ωB97M-V//r²SCAN+rVV10 predicts that the reaction C5H9O2* + H2O → tBuCOOH + OH* at a full inhibitor layer of pivalic acid (bound by tBuCOOH + OH* → C5H9O2* + H2O; 2.8 per nm²) on a-SiO2 with an OH site density of 4.1 sites/nm² (surface cell area 1.45 nm²) (remark: r2SCAN+rVV10 missed its lab check on layers' densities and losses; a higher saddle may lie on the way; one patch of a glass that a learned potential made; the slab has a lower form) has an activation energy from the adsorbed state of 0.93 eV and an ETS relative to the separated reactants of 0.44 eV.
HSE06-D3(BJ)//r²SCAN+rVV10 gives the reaction N-H* + Hf(NEtMe)4 → N-Hf(NEtMe)3* + HNEtMe (first ligand exchange) on Si(100)-(2×1), NH2 + H on every dimer, non-alternating (all NH2 on the same side of the dimer row) (1.18 nm² supercell) (remark: r2SCAN+rVV10 missed its lab check on barriers; crowded by its periodic images) an activation barrier relative to the adsorbed state of 0.39 eV, an ETS relative to separated reactants of -0.66 eV and a reverse barrier from the adsorbed products of 0.56 eV.